Simulation summary

crystal, system, method, remark, segregation-induced change in GB specific resistance [fΩ m²], areal resistance [fΩ m²], "⟨R⟩, average electron reflection probability [%]", Landauer conductance per unit area [×10¹⁵ S/m²]
B impurity at the (111) Σ7 twist grain boundary in fcc Cu, "interstitial occupancy, solute areal density of 0.86×10¹⁴ cm⁻²", LAK + Landauer transport, the same calculation in r2SCAN missed its lab check on pure metals' clean boundaries; the solute changed the boundary's structure; may not be converged, 0.035, 0.140, 13.5, 0.9651
"Cu solutes at the coherent Σ3 (112) twin, tilt axis [1-10], in bcc W", "substitutional (W replaced), solute loading 1.36 atoms per nm²", PBEsol + Landauer transport, the same calculation in r2SCAN missed its lab check on pure metals' clean boundaries; the functionals differ widely on the added resistance; may not be converged, 0.099, 1.06, 49.5, 0.4655
C interstitial at a (101) twin boundary in C54-phase TiSi2, "1.24 solute atoms per nm², with a the shortest axis and c the longest", r²SCAN + Landauer transport, this method missed its lab check on pure metals' clean boundaries; may not be converged, 0.195, 1.18, 43.1, 0.3662
Zn at the Σ7(321)[-111] symmetric tilt GB in fcc Rh, "substitutional (Rh replaced), solute loading 1.23 atoms per nm²", LAK + Landauer transport, the same calculation in r2SCAN missed its lab check on pure metals' clean boundaries; may not be converged, -0.010, 0.484, 53.0, 1.094